According to rev-vdW-DF2, Ni(cyclo[C(CHCH₃)CHCHCHCH]) on Ni₂Al₃(101̄1) (Al termination) has a shortest Ni-Al distance (adsorbate Ni, surface Al) of 2.31 Å, a shortest C-Al distance (adsorbate C, surface Al) of 2.11 Å, a longest intra-adsorbate C-C bond length of 1.54 Å and a longest intra-adsorbate Ni-C bond length of 2.31 Å.